Computed values

monoclinic BiSbTe2I2 (Pm, no. 6) by r2SCAN+D4 -> mixing enthalpy with respect to P3m1 BiTeI and P3m1 SbTeI -0.715 meV per atom